Simulation summary

r²SCAN on HSE06 geometries run on alpha-Al2O3 [R-3c], interstitial Pt, charge +1, spin 1/2, about C1 symmetry, nucleus: O with 4 Al at 1.91 to 2.03 Å and 1 Pt at 2.31 Å, 2.31 Å from the atom with the most spin (remark: in a test radical the isotropic part was over 25% off the all-electron value) finished: isotropic part of the ¹⁷O hyperfine tensor = -65.0 MHz, ¹⁷O anisotropic hfi parameter (A∥ − a)/2 = -14.3 MHz
rev-vdW-DF2 run on substitutional Rh on one Si site 1.5 Å below the Si-terminated IrSi(011) surface, b < a < c setting (remark: a whole plane shifted sideways, so it may depend on the slab's size) finished: height h of Rh above the top atoms of the bare surface = -1.56 Å, Rh offset from the lattice site = 0.41 Å, distance between Rh and the closest Si atom = 2.40 Å, distance between Rh and the closest Ir atom = 2.55 Å, partial charge on Rh from Bader analysis = -0.14 e, maximum host-atom displacement = 0.56 Å
r²SCAN+rVV10 run on V_S–Cl complex near the a-Al2O3/1L-MoS2 interface, 1.5 Å inside the MoS2 monolayer, measured from interface 1 (remark: one site in one model; one charge is only metastable; the same calculation in HSE06 missed its lab check) finished: defect level (0/-1) above the valence band edge of monolayer MoS2 = 1.81 eV
RPBE//rev-vdW-DF2 run on the reaction TiCpCl3(g) + 2 (CH3)3CNH2(g) → TiN(s) + CpH(g) + CH3C(CH2)CH3(g) + CH3C(CH3)NH(g) + CH3(g) + 3 HCl(g) (remark: this method missed its lab check, putting depositions too far uphill) finished: electronic energy change of the reaction, ΔE = 5.05 eV, Gibbs free energy of reaction at 200 °C and 1 bar partial pressure of each gas = 1.53 eV, Gibbs free energy of reaction at 300 °C and 1 bar partial pressure of each gas = 0.93 eV, Gibbs free energy of reaction at 400 °C and 1 bar partial pressure of each gas = 0.34 eV